We ran PET-MAD-S 1.6 (machine-learned potential) on InGa3N4 in #156 and found that its volume per atom is 12 Å^3/atom. We ran AM05 on TiP in #194 and found that its average DOS within approximately ±0.4 eV of the Fermi level is 0.855 states/eV per atom and its largest local magnetic moment (spin contribution) is 0.001 μ_B.